DFT results

We ran r2SCAN+rVV10 on galenobismutite (PbBi₂S₄) and found that its magnetic moment per atom is 0.00 μ_B/atom.